{"formula": "Pd2P2O7", "sg": "C2/c", "xc": "r2SCAN", "Pd root mean square displacement (1D RMSD) at 298 K [Å]": 0.076, "P root mean square displacement (1D RMSD) at 298 K [Å]": 0.075, "O root mean square displacement (1D RMSD) at 298 K [Å]": 0.100}
{"formula": "Li4RhSbO6", "sg": "C2", "xc": "r2SCAN", "Li root mean square displacement (1D RMSD) at 298 K [Å]": 0.131, "Rh root mean square displacement (1D RMSD) at 298 K [Å]": 0.057, "Sb root mean square displacement (1D RMSD) at 298 K [Å]": 0.059, "O root mean square displacement (1D RMSD) at 298 K [Å]": 0.076}
{"formula": "FeCa4O5", "sg": "No. 12", "xc": "r²SCAN+U", "Ca root mean square displacement (1D RMSD) at 298 K [Å]": 0.070, "Fe root mean square displacement (1D RMSD) at 298 K [Å]": 0.085, "O root mean square displacement (1D RMSD) at 298 K [Å]": 0.081}
{"formula": "Y2FeO5", "sg": "Pnma", "xc": "r²SCAN+U", "Y root mean square displacement (1D RMSD) at 298 K [Å]": 0.069, "Fe root mean square displacement (1D RMSD) at 298 K [Å]": 0.063, "O root mean square displacement (1D RMSD) at 298 K [Å]": 0.083}
{"formula": "CuZr2Ge4", "sg": "No. 63", "xc": "r2SCAN", "Zr root mean square displacement (1D RMSD) at 298 K [Å]": 0.062, "Cu root mean square displacement (1D RMSD) at 298 K [Å]": 0.082, "Ge root mean square displacement (1D RMSD) at 298 K [Å]": 0.073}
{"formula": "ScCuAgF6", "sg": "No. 15", "xc": "r2SCAN", "Ag root mean square displacement (1D RMSD) at 298 K [Å]": 0.142, "Cu root mean square displacement (1D RMSD) at 298 K [Å]": 0.130, "Sc root mean square displacement (1D RMSD) at 298 K [Å]": 0.127, "F root mean square displacement (1D RMSD) at 298 K [Å]": 0.158}
{"formula": "L21 SnNi2Mg", "xc": "r2SCAN", "Mg root mean square displacement (1D RMSD) at 298 K [Å]": 0.086, "Ni root mean square displacement (1D RMSD) at 298 K [Å]": 0.103, "Sn root mean square displacement (1D RMSD) at 298 K [Å]": 0.077}
{"formula": "NbZr4C5", "sg": "No. 139", "xc": "r2SCAN", "Zr root mean square displacement (1D RMSD) at 298 K [Å]": 0.048, "Nb root mean square displacement (1D RMSD) at 298 K [Å]": 0.064, "C root mean square displacement (1D RMSD) at 298 K [Å]": 0.060}
{"formula": "Na4La3CeS8", "sg": "R-3m", "xc": "r²SCAN+rVV10", "Na root mean square displacement (1D RMSD) at 298 K [Å]": 0.140, "La root mean square displacement (1D RMSD) at 298 K [Å]": 0.092, "Ce root mean square displacement (1D RMSD) at 298 K [Å]": 0.091, "S root mean square displacement (1D RMSD) at 298 K [Å]": 0.099}
{"formula": "MgEuH4", "sg": "No. 36", "xc": "r2SCAN", "Eu root mean square displacement (1D RMSD) at 298 K [Å]": 0.111, "Mg root mean square displacement (1D RMSD) at 298 K [Å]": 0.098, "H root mean square displacement (1D RMSD) at 298 K [Å]": 0.173}
{"formula": "Ca3Al2Se6O18", "sg": "No. 167", "xc": "r2SCAN", "Ca root mean square displacement (1D RMSD) at 298 K [Å]": 0.092, "Al root mean square displacement (1D RMSD) at 298 K [Å]": 0.077, "Se root mean square displacement (1D RMSD) at 298 K [Å]": 0.081, "O root mean square displacement (1D RMSD) at 298 K [Å]": 0.096}
{"formula": "InNbO4", "sg": "Pnc2", "xc": "r2SCAN", "In root mean square displacement (1D RMSD) at 298 K [Å]": 0.066, "Nb root mean square displacement (1D RMSD) at 298 K [Å]": 0.060, "O root mean square displacement (1D RMSD) at 298 K [Å]": 0.079}